RPBE on rescaled rev-vdW-DF2 geometries predicts that Zr in place of one Ti atom 0.2 Å below the TiN(100) surface (remark: the same calculation in rev-vdW-DF2 missed its lab check on pure metals) has a substitutional formation energy E_form (Zr supplied by solid zirconium, Ti removed to solid titanium) of -0.12 eV and an energy change on moving the impurity to this site from an equivalent site 4.2 Å below the surface of -0.56 eV. r²SCAN gives substitutional V on the W site in amorphous W₆₄B₂₀N₁₆ (unweighted average over sites) (remark: not checked against measurements; a learned potential made the glass) an E_sub with μ_V and μ_W set to the bulk elements of -0.97 eV. r2SCAN+rVV10 on rescaled rev-vdW-DF2 geometries gives a single rhodium atom substituted into the ruthenium lattice 4.2 Å beneath the (0001) face (remark: the same calculation in rev-vdW-DF2 missed its lab check on pure metals) a substitutional formation energy E_form (Rh supplied by solid rhodium, Ru removed to solid ruthenium) of -0.05 eV. r²SCAN gives substitutional Ga on the Ta site in amorphous Ir₄₅Ta₅₅ (unweighted average over sites) (remark: not checked against measurements; a learned potential made the glass; only 2 sites gave a value) an E_sub with μ_Ga and μ_Ta set to the bulk elements of -0.12 eV. r2SCAN+rVV10 on rescaled rev-vdW-DF2 geometries predicts that Hf on one Si site 0.6 Å below the Si-terminated hexagonal MoSi₂(10-11) surface (remark: the same calculation in rev-vdW-DF2 missed its lab check on pure metals) has a substitutional formation energy E_form (Hf supplied by solid hafnium, Si removed to solid silicon) of -0.29 eV and an energy change on moving the impurity to this site from an equivalent site 4.5 Å below the surface of -1.72 eV. PBEsol on r2SCAN geometries predicts that In on Cu's site in amorphous Cu50Ta50 (mean over sites) (remark: not checked against measurements; a learned potential made the glass; only 2 sites gave a value) has an E_sub with μ_In and μ_Cu set to the bulk elements of 0.58 eV. r2SCAN+rVV10 on rescaled rev-vdW-DF2 geometries predicts that substitutional Sc on a top-layer Si site of the Si/Ti-terminated C54 TiSi₂(131) surface (a < b < c setting) (remark: the same calculation in rev-vdW-DF2 missed its lab check on pure metals) has a substitutional formation energy E_form (Sc supplied by solid scandium, Si removed to solid silicon) of 0.66 eV and an energy change on moving the impurity to this site from an equivalent site 4.6 Å below the surface of -0.40 eV. RPBE on r2SCAN geometries predicts that B on W's site in amorphous W50Si20N30 (mean over sites) (remark: not checked against measurements; a learned potential made the glass; the glass settled further at some sites) has an E_sub with μ_B and μ_W set to the bulk elements of 0.43 eV. rev-vdW-DF2 gives Sn in place of one Ti atom 1.1 Å below the Si/Ti-terminated Ti5Si3(0001) surface (remark: this method missed its lab check on pure metals; metastable, as a structure with a displaced host atom lies over 1 eV lower) a substitution energy E_sub (Sn from solid α-Sn, Ti to solid Ti) of 2.11 eV and an energy change on moving the impurity to this site from an equivalent site 3.8 Å below the surface of -0.61 eV. r2SCAN+rVV10 on rescaled rev-vdW-DF2 geometries predicts that Sc substituting for one Ta atom at a depth of 1.3 Å in Al-terminated Al₃Ta(110) (remark: the same calculation in rev-vdW-DF2 missed its lab check on pure metals) has a substitutional formation energy E_form (Sc supplied by solid scandium, Ta removed to solid tantalum) of -0.15 eV and an energy change on moving the impurity to this site from an equivalent site 4.0 Å below the surface of -0.25 eV. BEEF-vdW on rescaled rev-vdW-DF2 geometries gives Zr in place of one Si atom 1.4 Å below the Si-terminated MnP-type RhSi(011) surface (axes b < a < c) (remark: the same calculation in rev-vdW-DF2 missed its lab check on pure metals; a whole plane shifted sideways, so it may depend on the slab's size) a substitutional formation energy E_form (Zr supplied by solid zirconium, Si removed to solid silicon) of 1.23 eV. BEEF-vdW on rescaled rev-vdW-DF2 geometries gives substitutional Ta at a lattice site 4.0 Å below the ferromagnetic Ni(111) surface (remark: the same calculation in rev-vdW-DF2 missed its lab check on pure metals) a Ta-on-Ni substitutional formation energy E_form with chemical potentials from the elemental solids (Ni ferromagnetic) of -0.87 eV. r2SCAN+rVV10 on rescaled rev-vdW-DF2 geometries predicts that a single scandium atom substituted into the rhodium lattice 1.8 Å beneath the (100) face (remark: the same calculation in rev-vdW-DF2 missed its lab check on pure metals) has a substitutional formation energy E_form (Sc supplied by solid scandium, Rh removed to solid rhodium) of -2.38 eV and an energy change on moving the impurity to this site from an equivalent site 3.7 Å below the surface of -0.40 eV. r2SCAN+rVV10 on rescaled rev-vdW-DF2 geometries predicts that one indium atom incorporated on the silicon sublattice of NiSi at 3.3 Å below the Ni/Si-terminated (010) face (axis convention b < a < c) (remark: the same calculation in rev-vdW-DF2 missed its lab check on pure metals) has an energy change on replacing one silicon atom with indium drawn from gaseous InH₃ less 3/2 H₂, the removed atom going to solid silicon of -0.79 eV and an energy change on moving the impurity to this site from an equivalent site 5.0 Å below the surface of -0.15 eV. RPBE on rescaled rev-vdW-DF2 geometries predicts that Hf in place of one Mo atom 2.5 Å below the Mo(111) surface (remark: the same calculation in rev-vdW-DF2 missed its lab check on pure metals) has a substitutional formation energy E_form (Hf supplied by solid hafnium, Mo removed to solid molybdenum) of 0.04 eV and an energy change on moving the impurity to this site from an equivalent site 5.2 Å below the surface of 0.11 eV. PBEsol on r2SCAN geometries predicts that substitutional Pd on the Ti site in amorphous Ti₃₅Al₁₅N₅₀ (unweighted average over sites) (remark: not checked against measurements; a learned potential made the glass) has an E_sub with μ_Pd and μ_Ti set to the bulk elements of 3.10 eV.